Computed values

In-Ga-Zn oxide (amorphous, 5:1:6 metal atomic ratio), In atom (with a share of the trapped electrons; neighbours O at 2.11, 2.14, 2.23 and 2.51 Å; nearest metal Zn at 2.83 Å; 1.56 Å from the defect) at an O vacancy with one H 3.3 Å away (charge -1; as H on metal; the missing O was bonded to 2 In and 2 Zn; the metals nearest to the vacant site are In at 1.6 Å, Zn at 1.8 Å, Zn at 2.0 Å, Zn at 2.3 Å and Zn at 3.6 Å)
functional: r2SCAN meta-GGA
remark: such values missed their lab check, which had only other elements; a learned potential made the glass; it may ionize in a larger cell; metals trap two of the electrons, and in HSE06 such forms are almost never as stable as charge +1
¹¹⁵In NMR quadrupolar coupling parameter C_Q: 275 MHz
EFG asymmetry parameter η: 0.51

In-Ga-Zn oxide (amorphous, 3:1:1 metal atomic ratio), In atom (bonded to 5 O at 2.11 to 2.22 Å), defect-free, quenched sample 8
functional: HSE06 on r2SCAN geometries
remark: such values missed their lab check, which had only other elements; a learned potential made the glass; the sign means little, as η is near 1
¹¹⁵In NMR quadrupolar coupling parameter C_Q: -238 MHz

amorphous InGaO_x (In/Ga = 1/2), In atom (bonded to 6 O and 1 H; to 6 O without the defect; 1.97 Å from the defect) at interstitial H (charge -1; as H on metal; nearest metals In at 1.8 Å, In at 2.0 Å, Ga at 2.7 Å, Ga at 2.9 Å and Ga at 3.0 Å)
functional: HSE06 on r2SCAN geometries
remark: such values missed their lab check, which had only other elements; a learned potential made the glass; usually not the lowest form at this charge
¹¹⁵In NMR quadrupolar coupling parameter C_Q: 146 MHz

amorphous In-Ga-Zn oxide (In:Ga:Zn = 2:2:1), In atom (bonded to 5 O; to 6 O without the defect; 3.27 Å from the defect) at interstitial H (charge +1; as a hydroxyl; nearest metals In at 2.7 Å, Zn at 2.9 Å, In at 3.0 Å, Zn at 3.0 Å and In at 3.0 Å)
functional: LAK on r2SCAN geometries
remark: such values missed their lab check, which had only other elements; a learned potential made the glass; includes a lasting rearrangement of the glass
¹¹⁵In NMR quadrupolar coupling parameter C_Q: 120 MHz

amorphous In-Ga-Zn oxide (In:Ga:Zn = 3:1:2), In atom (bonded to 6 O; 3.88 Å from the defect) at an O vacancy holding two H (charge +2; as one H on metal and a hydroxyl; the missing O was bonded to 1 In and 2 Zn; nearest metals Zn at 1.9 Å, Zn at 2.0 Å, In at 2.1 Å, In at 3.3 Å and Ga at 3.4 Å)
functional: LAK on r2SCAN geometries
remark: such values missed their lab check, which had only other elements; a learned potential made the glass
¹¹⁵In NMR quadrupolar coupling parameter C_Q: -111 MHz

In-Ga-Zn oxide (amorphous, 10:1:1 metal atomic ratio), In atom (bonded to 5 O and 1 H; to 5 O without the defect; 2.13 Å from the defect) at an O vacancy holding one H (charge -1; as H on metal; the missing O was bonded to 3 In and 1 Ga; nearest metals In at 1.8 Å, Ga at 1.9 Å, In at 2.4 Å, In at 2.8 Å and In at 3.4 Å)
functional: HSE06 on r2SCAN geometries
remark: such values missed their lab check, which had only other elements; a learned potential made the glass; it may ionize in a larger cell; metals trap two of the electrons, and in HSE06 such forms are almost never as stable as charge +1
¹¹⁵In NMR quadrupolar coupling parameter C_Q: -313 MHz

InGaZnO4 in a low-density amorphous state at 5.24 g/cm³, In atom (bonded to 4 O; 3.14 Å from the defect) at an O vacancy with one H 2.1 Å away (charge -1; as H on metal; the missing O was bonded to 2 Ga and 1 Zn; the metals nearest to the vacant site are Ga at 1.4 Å, Ga at 1.4 Å, Zn at 1.9 Å, Ga at 3.8 Å and In at 3.8 Å)
functional: r2SCAN meta-GGA
remark: such values missed their lab check, which had only other elements; a learned potential made the glass; metals trap two of the electrons, and in HSE06 such forms are almost never as stable as charge +1
¹¹⁵In NMR quadrupolar coupling parameter C_Q: 227 MHz
EFG asymmetry parameter η: 0.50

amorphous InZnO_x (In/Zn = 1/1), In atom (bonded to 5 O; 3.93 Å from the defect) at interstitial H (charge -1; as H on metal; nearest metals Zn at 1.6 Å, In at 2.0 Å, In at 2.7 Å, Zn at 2.7 Å and Zn at 2.8 Å)
functional: HSE06 on r2SCAN geometries
remark: such values missed their lab check, which had only other elements; a learned potential made the glass; usually not the lowest form at this charge; includes a lasting rearrangement of the glass; the sign means little, as η is near 1
¹¹⁵In NMR quadrupolar coupling parameter C_Q: 194 MHz

amorphous InGaO_x (In/Ga = 3/1), In atom (bonded to 5 O; 2.84 Å from the defect) at an O vacancy (charge +2; the missing O was bonded to 3 In; nearest metals In at 2.4 Å, In at 2.6 Å, In at 2.8 Å, In at 2.8 Å and Ga at 2.9 Å)
functional: HSE06 on r2SCAN geometries
remark: such values missed their lab check, which had only other elements; a learned potential made the glass
¹¹⁵In NMR quadrupolar coupling parameter C_Q: 283 MHz

In-Ga-Zn oxide (amorphous, 2:1:2 metal atomic ratio), In atom (neighbours O at 2.04, 2.15, 2.30, 2.34 and 2.39 Å; H at 1.85 Å; nearest metal Zn at 3.03 Å; 1.85 Å from the defect) at an O vacancy holding two H (charge 0; as two H on metals; the missing O was bonded to 2 In and 1 Zn; nearest metals Zn at 2.0 Å, In at 2.1 Å, Zn at 2.9 Å, In at 3.1 Å and Zn at 3.4 Å)
functional: HSE06 on r2SCAN geometries
remark: such values missed their lab check, which had only other elements; a learned potential made the glass; includes a lasting rearrangement of the glass
¹¹⁵In NMR quadrupolar coupling parameter C_Q: -410 MHz
EFG asymmetry parameter η: 0.44

amorphous In-Ga-Zn oxide (In:Ga:Zn = 2:3:1), In atom (bonded to 6 O at 2.09 to 2.30 Å), defect-free, quenched sample 6
functional: HSE06 on r2SCAN geometries
remark: such values missed their lab check, which had only other elements; a learned potential made the glass
¹¹⁵In NMR quadrupolar coupling parameter C_Q: 125 MHz

amorphous InZnO_x (In/Zn = 2/1), In atom (bonded to 5 O; 3.82 Å from the defect) at an O vacancy holding two H (charge 0; as two H on metals; the missing O was bonded to 4 In; nearest metals In at 1.7 Å, In at 2.4 Å, In at 2.4 Å, In at 2.8 Å and Zn at 3.7 Å)
functional: LAK on r2SCAN geometries
remark: such values missed their lab check, which had only other elements; a learned potential made the glass; includes a lasting rearrangement of the glass
¹¹⁵In NMR quadrupolar coupling parameter C_Q: -194 MHz